Computed values

When Hg_Zn in cubic zinc selenide (site fraction 1/27) is calculated with rMS-RPBEl, the calculated width of the largest electronic gap close to E_F is 1.481 eV and the calculated HOMO-LUMO gap is 1.481 eV. When undoped ZnSe (F-43m) is measured, the band gap is 2.7 eV (bulk).